SCAN0 predicts that Be2SnPbP4 (I-4) has a computed E_g (direct) of 1.870 eV. DFT (PBEsol) predicts that AlSiO3 (P-31m) has a n_∞ (orientational average) of 1.776 and an extraordinary minus ordinary refractive index of 0.024. DFT (LDA) predicts that CsRbGeCl4 (I4mm) (under uniaxial strain of +1% in the [110] direction) has a V/N of 30.2 A^3/atom. DFT (PBEsol) gives K4HClBr2 (P2/m) (under biaxial strain of +1.5% in the (001) plane) (remark: without LO-TO splitting) a highest Γ-point phonon frequency of 460 cm^-1. DFT (PBEsol) predicts that Ba2InGaO5 (Ima2) has a formation energy from the elements of -2.29 eV/atom. SCAN+rVV10 gives BaSrPd2Ga2 (P-3m1) a V/N of 25.3 A^3/atom. hybrid DFT (HSE06) predicts that NbP (Pnma) has a softest optical mode frequency at q = 0 (negative if unstable) of 123.9 cm^-1. hybrid DFT (HSE06) predicts that Mg2ZrO4 (Imma) has a computed E_g of 5.51 eV. hybrid DFT (HSE06) predicts that Cs3ClBr2 (P-3m1) has a computed E_g (direct) of 5.551 eV. DFT (PBEsol) predicts that Zn6SeO5 (P31m) has a formation energy from the elements of -1.28 eV/atom. hybrid DFT (HSE06) predicts that Ti2TaAl3 (Cmmm) has a computed E_g of 0.00 eV. DFT (PBEsol) gives 2H-Si (under biaxial strain of -0.75% in the (0001) plane) a softest optical mode frequency at q = 0 (negative if unstable) of 93.76 cm^-1, an isotropic average of the lattice thermal conductivity tensor at 300 K of 101.0 W m-1 K-1, a κ_ph(300 K) perpendicular to the c axis of 104.7 W m-1 K-1, a κ_L,c(300 K) of 93.66 W m-1 K-1 and an average lattice thermal conductivity of the isotopically pure crystal at 300 K of 106.0 W m-1 K-1. Measurements on unstrained Si (Fd-3m) find a thermal conductivity of 150 W/(m K) (bulk). Measurements on unstrained Si (diamond cubic, Fd-3m) find a thermal conductivity of 150 W/(m K) (300 K). Measurements on unstrained Si (diamond, Fd-3m) find a thermal conductivity of 1.5 W/(cm K). SG4 predicts that Ag2HgGeSe2Te2 (Fmm2) (+3% uniaxial strain along [100]) has a V/N of 28.7 A^3/atom. DFT (PBEsol) predicts that Cr6Al2GaC3 (C2/m) has a mass per unit volume of 5.963 g/cc, a mean nearest-neighbor separation of 2.123 Å, a lattice parameter a of 4.872 Å, a b of 8.440 Å, a lattice parameter c of 6.590 Å and a conventional-cell β of 104.2 degrees. r2SCAN+D3(BJ)+SOC predicts that Rb5CuSbAs (R3m) has an average electron effective mass of 0.22 m_e. DFT (PBEsol) predicts that TlMgYCl6 (P312) has a bulk modulus of 19 GPa.